DFT results

TiNbCAs (R3m); PET-OMat-S (machine-learned potential) (remark: without LO-TO splitting); highest-frequency Γ mode without LO–TO splitting 585 cm-1
Si₃GeSn₂ (P3m1); SCAN; average DOS within approximately ±0.2 eV of the Fermi level 0.228 states/eV per atom